DFT results

Calculations on I trapped at a vacancy in nickel [Fm-3m] (ferromagnetic, vacancies in equilibrium, under 1 bar each of HI and H2, if no compound forms) with RPBE (remark: not checked against measurements) yield a log₁₀ c_eq (dissolved I atoms per host atom, T = 100 °C) of -43.1, a log₁₀ c_eq (dissolved I atoms per host atom, T = 400 °C) of -26.2 and a log₁₀ c_eq (dissolved I atoms per host atom, T = 800 °C) of -18.2.